Simulation summary

PBEsol ΔSCF on r2SCAN+rVV10 geometries predicts that a surface P atom (bonded to H, P and 2 In; 0.4 Å below the surface's top heavy atom; one of 4 alike) of InP(100)-(2×2), ending in P dimers with one H each (remark: its lab check passed, but had no case like this) has a P 2p3/2 CEBE (vs. vacuum, calibrated to one measured line) of 134.34 eV and an E_B(P 2p3/2) − E_B(substrate P 2p3/2) of 0.98 eV.